formula, space group, system, method, remark, E_f [eV atom⁻¹]
GeSnC, No. 164, -, r²SCAN+rVV10, -, 0.57
CoPd3GeSi3, No. 6, -, r²SCAN+rVV10, doubtful: it includes the strain energy of another functional's geometry, -0.46
Cd3AlGa2Bi3Te3, No. 8, ordered Cm structure with 56% unlike-atom pairs, r²SCAN, -, -0.27
Ba2PbMoO6, C2/m, -, GGA-PBEsol, -, -2.28
HfW2TaC4, C2/m, -, MACE-MPA-0 (machine-learned potential), -, -0.37
In4GaB2P7, Imm2, -, r²SCAN+rVV10, doubtful: it includes the strain energy of another functional's geometry, -0.17
NaCdInCl6, P312, -, HSE, doubtful: it includes the strain energy of another functional's geometry, -1.38
RuPt4NiSi4, No. 38, -, LDA, doubtful: it includes the strain energy of another functional's geometry, -0.58
Zn2SnSiAs4, No. 82, -, PET-OMAD-S (machine-learned potential), -, -0.15
MgZn2HgSTe3, No. 6, -, LDA, doubtful: it includes the strain energy of another functional's geometry, -0.50
NbS, No. 187, -, OFR2, -, -1.06
Zr2RhNiCu2In2, No. 115, -, r²SCAN+rVV10, -, -0.45